First-principles data

In2SeS2 (space group I41/amd) by r²SCAN → average volume per atom 24.7 Å^3/atom